BaAu₂Ga intermetallic (#166) by AM05 → electronic density of states near the Fermi level (within about 0.2 eV) 0.464 states/eV per atom, Fermi-surface average of v_F 6.940 10⁵ m/s
SrMgMnPt₂ intermetallic (#119) by DFT-r2SCAN (remark: not the ground state) → electronic density of states near the Fermi level (within about 0.2 eV) 0.354 states/eV per atom, spin polarization near E_F -22.09 %, maximum local spin moment 4.223 Bohr magnetons
Nb2AlMo (P4/mmm) by r²SCAN+SOC → electronic density of states near the Fermi level (within about 0.2 eV) 0.688 states/eV per atom, Fermi-surface average of v_F 3.411 10⁵ m/s
vanadium niobium carbide (VNb₂C₂) (#166) by HSE03 → electronic density of states near the Fermi level (within about 0.2 eV) 0.340 states/eV per atom
barium ruthenium arsenide (BaRuAs) (#129) by DFT (LDA) → electronic density of states near the Fermi level (within about 0.2 eV) 0.828 states/eV per atom
Ge₃Pb₃C₂ (#25) by r²SCAN+SOC → electronic density of states near the Fermi level (within about 0.2 eV) 0.283 states/eV per atom
niobium ruthenium boride (NbRuB) (#189) by DFT-PBEsol → electronic density of states near the Fermi level (within about 0.2 eV) 0.631 states/eV per atom, isotropic shear modulus μ (Hill approximation) 154.0 GPa, Hill-averaged Young's modulus 393.8 GPa, second-order elastic constant C11 507.2 GPa, second-order elastic constant C12 179.7 GPa, second-order elastic constant C13 229.6 GPa
gold silicide (Au₇Si) (#225) by TM → electronic density of states near the Fermi level (within about 0.2 eV) 0.286 states/eV per atom
CaNi₂Ga intermetallic (#166) by rSCAN → electronic density of states near the Fermi level (within about 0.2 eV) 0.603 states/eV per atom, Fermi-surface average of v_F 4.599 10⁵ m/s
PbSi₄C₂Ge₃ (#44) by DFT (LDA) → electronic density of states near the Fermi level (within about 0.2 eV) 0.147 states/eV per atom
NiPt2Zn (P4/mmm), on the lattice of NiCu2Zn by WC → electronic density of states near the Fermi level (within about 0.2 eV) 0.916 states/eV per atom, maximum local spin moment 0.000 Bohr magnetons
TiNiCuAl (F-43m), at 12 GPa by SCAN → electronic density of states near the Fermi level (within about 0.2 eV) 0.449 states/eV per atom, Fermi-surface average of v_F 3.521 10⁵ m/s
molybdenum iridium silicide (Mo₂IrSi₃) (#123), +3% biaxial strain in the (110) plane by DFT-PBEsol → electronic density of states near the Fermi level (within about 0.2 eV) 0.662 states/eV per atom, E(ε) − E(0) 22.42 meV per atom, average in-plane stress (tensile positive) 8.229 GPa
Y₃Ru₂Cd intermetallic (#123) by DFT-r2SCAN → electronic density of states near the Fermi level (within about 0.2 eV) 0.622 states/eV per atom, free-carrier plasma energy averaged over all directions 4.967 eV, in-plane Drude plasma frequency 5.044 eV, intraband plasma frequency ω_p (E ∥ c) 4.811 eV, direction-averaged resistivity scaling figure of merit (ρ_0λ) 11.87 10⁻¹⁶ Ω m², in-plane ρλ product 11.29 10⁻¹⁶ Ω m²
bismuth copper oxide (BiCuO₄) (#65), +0.5% biaxial strain in the (001) plane by SCAN → electronic density of states near the Fermi level (within about 0.2 eV) 0.374 states/eV per atom
NbW2Pd3 (P4/mmm) by DFT-PBEsol → electronic density of states near the Fermi level (within about 0.2 eV) 0.663 states/eV per atom, isotropic shear modulus μ (Hill approximation) 112.8 GPa, Hill-averaged Young's modulus 295.0 GPa, second-order elastic constant C11 508.7 GPa, second-order elastic constant C12 82.01 GPa, second-order elastic constant C13 182.3 GPa